First-principles data

MoCl6 in P-31m, no. 162, at 2 GPa / SOGGA / calculated Eg^dir 0.943 eV
Y2W2O9 in P-1, no. 2 / GGA-PBEsol / enthalpy of formation -2.81 eV/atom
LiHfRhSi in F-43m / PET-OMAD-S (machine-learned potential) / bulk modulus K 153 GPa
TiNi2Al3 in P4/mmm, no. 123 / MACE-MPA-0 (machine-learned potential) / mean atomic volume 13.4 Å^3/atom
TaV3CN in Cm, no. 8 / GGA-PBEsol (remark: doubtful: the cells may differ in a second way, such as a distortion that only some of them made, so their differences needn't come from the stated change) / bulk resistivity at room temperature 21.9 uOhm cm
ordered In0.8Al0.2As in I-4, no. 82 / GGA-PBEsol / VRH shear modulus G 28.54 GPa / E_VRH 73.63 GPa / elastic stiffness coefficient c11 90.35 GPa / elastic stiffness coefficient c12 38.97 GPa / elastic stiffness coefficient c13 45.81 GPa / elastic stiffness coefficient c33 83.49 GPa
NbPt3 in P4/mmm, no. 123 / GGA-PBEsol (remark: without LO-TO splitting) / highest optical phonon frequency at Γ 237 1/cm
CaReF6 in R-3, no. 148 / HSE06 hybrid DFT / lowest optical phonon frequency at Γ (imaginary shown as negative) 38.40 1/cm
ZrTaNb in I4mm, no. 107 / PET-OMat-S (machine-learned potential) / lowest optical phonon frequency at Γ (imaginary shown as negative) 123.5 1/cm
LaCo2Ga in R-3m, no. 166 / HSE06 hybrid DFT / mean atomic volume 20.6 Å^3/atom
InGa2B2P5 in R3m, no. 160 / PET-MAD-S 1.6 (machine-learned potential) / mean atomic volume 17.6 Å^3/atom
PtPdCo2 in Cmmm, no. 65 / PBEsol+DMFT / largest persistent d-electron local moment in the paramagnet 1.617 μB / maximum equal-time d-shell moment 1.913 μB / effective mass enhancement 4.390
W3MoO8 in Pmm2 / HSE06+D3(BJ) / mean atomic volume 11.0 Å^3/atom
ScAgO2 in P63/mmc, no. 194, -1% (0001) biaxial strain / r2SCAN meta-GGA / me* 0.58 m_0
Zr6CN5 in R32, no. 155, at the lattice parameters of Nb6CN5 / r2SCAN meta-GGA / mean nearest-neighbor separation 2.232 Å / mean distance between the zirconium site and the 6 closest atoms 2.235 Å
Hg3Se2Te in C222, no. 21 / r2SCAN meta-GGA / enthalpy of formation -0.23 eV/atom
ScTiZr6Cu4 in I4mm, no. 107, -1.2% (001) biaxial strain / BEEF-vdW / electronic DOS in a window of about ±0.4 eV centered on the Fermi energy 0.757 states/eV per atom
SrMgO2 in P3121, no. 152 / HSE06 hybrid DFT / elastic stiffness coefficient c33 147.6 GPa / elastic stiffness coefficient c44 40.83 GPa / isotropic Poisson ratio (VRH) 0.303 / longitudinal sound speed in the polycrystalline material 6.218 km s⁻¹ / transverse wave speed cT in a polycrystalline solid 3.305 km s⁻¹ / Debye temperature (elastic) 443.2 K
ZrTaNb2Ge2 in P4mm, no. 99 / PBEsol+DMFT / largest persistent d-electron local moment in the paramagnet 0.035 μB / maximum equal-time d-shell moment 1.706 μB / effective mass enhancement 1.039
Ir2CuAl4 in R-3m, no. 166, strained +1.5% in shear between [1-100] and [11-20] / r2SCAN meta-GGA / electronic DOS in a window of about ±0.2 eV centered on the Fermi energy 0.233 states/eV per atom / energy relative to the unstrained structure 0.850 meV per atom / tangential stress 1.248 GPa
BaSrAsI in R3m, no. 160, +1.6% (11-20) biaxial strain / DFT-LDA / calculated band-gap energy 1.08 eV
Hf2PtSi2 in Immm, no. 71 / r2SCAN meta-GGA / volumetric mass density 12.28 g/cm3 / mean nearest-neighbor separation 2.527 Å / lattice parameter along the a axis 3.780 Å / b lattice parameter 5.368 Å / lattice parameter c 8.105 Å / mean distance between the platinum site and the 4 closest atoms 2.424 Å
Zr2PdAl3 in R-3m, no. 166 / PET-OMat-S (machine-learned potential) / bulk modulus K 120 GPa
SiTe2 in I-42d, no. 122, -0.8% uniaxial deformation along [001] / HSE06 hybrid DFT / calculated Eg^dir 2.237 eV
TaPtAl in Imma, no. 74 / GGA-PBEsol / bulk modulus K 228 GPa
tetragonal YOF, strained +1.5% in shear between [110] and [001] / r2SCAN meta-GGA (remark: without LO-TO splitting) / highest optical phonon frequency at Γ 548 1/cm
MgHg2S3 in Cmc21, no. 36 / GGA-PBEsol / bulk modulus K 59 GPa
Cs2AgCuTe2 in Amm2, no. 38 / MACE-MPA-0 (machine-learned potential) / mean atomic volume 37.2 Å^3/atom
Cd5MgS6 in C2/m, no. 12 / r2SCAN meta-GGA (remark: doubtful) / static relative permittivity 26.6
Cs2LiRhCl6 in P-3m1, no. 164 / PET-OMAD-S (machine-learned potential) / VRH shear modulus G 6.83 GPa / E_VRH 17.50 GPa / elastic stiffness coefficient c11 28.76 GPa / elastic stiffness coefficient c12 8.85 GPa / elastic stiffness coefficient c13 3.20 GPa / elastic stiffness coefficient c33 31.45 GPa
BaCaBi2O4I2 in Amm2 / r2SCAN meta-GGA / enthalpy of formation -2.05 eV/atom
CdB2ZrS3O3 in P1 / r2SCAN meta-GGA / mean atomic volume 17.2 Å^3/atom